Within DFT (PBEsol), a neutral H interstitial in TiCr6P4 (P-6m2) (33-atom cell) (remark: doubtful) is found to have a net spin magnetic moment per cell of 1.708 μ_B.

A substitutional chlorine impurity at the sulfur site (Cl_S) in manganese sulfide (MnS) (I-4m2) (site fraction 1/16) was studied in r2SCAN meta-GGA (remark: doubtful), where its net spin magnetic moment per cell equals 0.002 μ_B and its max. atomic spin moment m_s equals 4.172 μ_B.

Within WC, a substitutional vanadium impurity at the mercury site in cinnabar-type mercury telluride (site fraction 1/12) is found to have a net spin magnetic moment per cell of 3 μ_B and a max. atomic spin moment m_s of 2.468 μ_B.

Au substituting for Mg in MgO2 (Pa-3) (1 in 16) was studied in r²SCAN+rVV10, where its net spin magnetic moment per cell equals 1 μ_B and its max. atomic spin moment m_s equals 0.481 μ_B.

Within TM, a substitutional sulfur impurity at the fluorine site (S_F) (site 2 of 3) in K2CrOF5 (Cmcm) (dopant: S, 10%) is found to have a net spin magnetic moment per cell of 2.999 μ_B and a max. atomic spin moment m_s of 1.116 μ_B.

The neutral phosphorus vacancy (V_P) (site 1 of 2) in RbNaMg2P2 (P4mm) (24-atom supercell) was studied in DFT-LDA (remark: doubtful), where its net spin magnetic moment per cell equals 0.000 μ_B and its max. atomic spin moment m_s equals 0.000 μ_B.

Within DFT (PBEsol), Ag substituting for Pd (next to 12 Pd) in CoPd3 (P4/mmm) (1 in 24) (remark: doubtful) is found to have a net spin magnetic moment per cell of 23.12 μ_B.

Within r²SCAN+rVV10, Co substituting for W in SrWO4 (C2/c) (1 in 4) is found to have a net spin magnetic moment per cell of 3 μ_B and a max. atomic spin moment m_s of 1.668 μ_B.

Within LDA+U, the neutral oxygen vacancy (Vac_O) (3-fold site) in VNbO4 (C2/c) (24-atom supercell) is found to have a net spin magnetic moment per cell of 8.005 μ_B and a max. atomic spin moment m_s of 2.317 μ_B.

A substitutional manganese impurity at the calcium site (Mn_Ca) in tetragonal calcium tungstate (dopant: Mn, 12.5%) was studied in r2SCAN meta-GGA, where its net spin magnetic moment per cell equals 5 μ_B and its max. atomic spin moment m_s equals 4.551 μ_B.

A substitutional aluminum impurity at the lead site (Al_Pb) in Na2CdPbO4 (P2/m) (site fraction 1/4) was studied in r²SCAN+rVV10, where its net spin magnetic moment per cell equals 1 μ_B and its max. atomic spin moment m_s equals 0.226 μ_B.

Within r²SCAN+rVV10, a substitutional tantalum impurity at the nickel site (Ta_Ni) in Ba3NiO4 (R-3c) (site fraction 1/4) is found to have a net spin magnetic moment per cell of 5 μ_B and a max. atomic spin moment m_s of 1.302 μ_B.

P substituting for Se in Sc2S2Se (Immm) (1 in 7) was studied in DFT (PBEsol), where its net spin magnetic moment per cell equals 1 μ_B and its max. atomic spin moment m_s equals 0.470 μ_B.

A substitutional chlorine impurity at the selenium site (Cl_Se) in manganese selenide (MnSe) (P4/nmm) (site fraction 1/16) was studied in r²SCAN+rVV10 (remark: doubtful), where its net spin magnetic moment per cell equals 0.000 μ_B and its max. atomic spin moment m_s equals 4.210 μ_B.

A substitutional cobalt impurity at the sulfur site (Co_S) (site 3 of 8) in AsS2 (P2_1) (site fraction 1/16) was studied in rVV10, where its net spin magnetic moment per cell equals 1 μ_B and its max. atomic spin moment m_s equals 0.931 μ_B.

W substituting for Si in ilmenite-type ZnSiO3 (R-3) (1 in 8) was studied in r²SCAN+D3(BJ)-ATM, where its net spin magnetic moment per cell equals 2 μ_B.

Within GAM, a substitutional tin impurity at the tantalum site (Sn_Ta) in M'-type yttrium tantalate (site fraction 1/4) is found to have a net spin magnetic moment per cell of 1 μ_B and a max. atomic spin moment m_s of 0.246 μ_B.

W substituting for Y in Y2Si2O7 (P21/m) (1 in 8) was studied in DFT (PBEsol), where its net spin magnetic moment per cell equals 3 μ_B.

A neutral Cs vacancy (site 1 of 2) in Cs4CdNi3F12 (R-3m) (40-atom cell) was studied in r2SCAN meta-GGA, where its net spin magnetic moment per cell equals 13 μ_B and its max. atomic spin moment m_s equals 1.942 μ_B.

Within r2SCAN meta-GGA, a substitutional iron impurity at the manganese site (Fe_Mn) in a sheet of manganese disulfide (MnS2) (dopant: Fe, 8.33%) (remark: doubtful: the moment doesn't fit the electron count, so bands are partly filled on this k-mesh) is found to have a net spin magnetic moment per cell of 34.79 μ_B and a max. atomic spin moment m_s of 3.112 μ_B.

A substitutional cobalt impurity at the iron site (Co_Fe) in NaLa2FeO6 (R-3) (site fraction 1/4) was studied in r²SCAN+rVV10, where its net spin magnetic moment per cell equals 11 μ_B and its max. atomic spin moment m_s equals 2.472 μ_B.

Within DFT (PBEsol), Te substituting for N in 3R β-CuCNS (R3m) (1 in 13) is found to have a net spin magnetic moment per cell of 1 μ_B and a max. atomic spin moment m_s of 0.290 μ_B.

A substitutional phosphorus impurity at the oxygen site (P_O) (site 1 of 3) in WAlO4 (C2/m) (dopant: P, 4.17%) was studied in DFT (PBEsol), where its net spin magnetic moment per cell equals 1 μ_B and its max. atomic spin moment m_s equals 0.187 μ_B.

Within r²SCAN+rVV10, a substitutional cobalt impurity at the germanium site (Co_Ge) (6-fold site) in monoclinic CaGe2O5 (site fraction 1/8) is found to have a net spin magnetic moment per cell of 5 μ_B and a max. atomic spin moment m_s of 3.253 μ_B.

The neutral oxygen vacancy (V_O) (4-fold site) in Bi2InFeO6 (R3) (30-atom supercell) was studied in LAK, where its net spin magnetic moment per cell equals 15 μ_B and its max. atomic spin moment m_s equals 4.124 μ_B.

A substitutional yttrium impurity at the zirconium site (Y_Zr) in zirconium trisulfide (ZrS3) (P2_1/m) (site fraction 1/8) was studied in vdW-DF2 (remark: doubtful: the moment doesn't fit the electron count, so bands are partly filled on this k-mesh), where its net spin magnetic moment per cell equals 0.868 μ_B and its max. atomic spin moment m_s equals 0.102 μ_B.

A substitutional selenium impurity at the aluminum site (Se_Al) in cubic double perovskite strontium aluminum niobate (site fraction 1/4) was studied in HSE06 hybrid DFT (remark: doubtful), where its net spin magnetic moment per cell equals 1 μ_B.

The neutral rubidium self-interstitial (Rb_i) in RbNaTeBr6 (P312) (27-atom supercell) was studied in DFT-LDA, where its net spin magnetic moment per cell equals 0.986 μ_B and its max. atomic spin moment m_s equals 0.100 μ_B.

Within DFT (PBEsol), a substitutional platinum impurity at the nickel site (Pt_Ni) in Ni3In (P6_3/mmc) (site fraction 1/18) (remark: doubtful) is found to have a net spin magnetic moment per cell of 2.915 μ_B.

Bi substituting for Sn in ilmenite CdSnO3 (R-3) (1 in 8) was studied in LAK, where its net spin magnetic moment per cell equals 0.926 μ_B and its max. atomic spin moment m_s equals 0.144 μ_B.

Within DFT-LDA, the neutral strontium vacancy (V_Sr) (site 1 of 3) in BaSr3Zr4O12 (Pm) (40-atom supercell) (remark: doubtful: the moment doesn't fit the electron count, so bands are partly filled on this k-mesh) is found to have a net spin magnetic moment per cell of 1.627 μ_B and a max. atomic spin moment m_s of 0.163 μ_B.

The neutral thallium vacancy (V_Tl) in LiTl2FeF6 (Fm-3m) (40-atom supercell) was studied in TASK (remark: doubtful: the moment doesn't fit the electron count, so bands are partly filled on this k-mesh), where its net spin magnetic moment per cell equals 19.59 μ_B and its max. atomic spin moment m_s equals 4.366 μ_B.